Calculated properties

CuAgHgSnTe4 [C2] by HSE12 (remark: doubtful: it includes the strain energy of another functional's geometry) -> ΔE$_{mix}$ vs. I-42m Cu$_{2}$HgSnTe$_{4}$ and I-42m Ag$_{2}$HgSnTe$_{4}$ -0.472 meV/atom